First-principles data

La₃YO₈ (space group Cm) / HSE06 hybrid DFT / average nearest-neighbor distance at the 7-coordinate La site 2.484 Å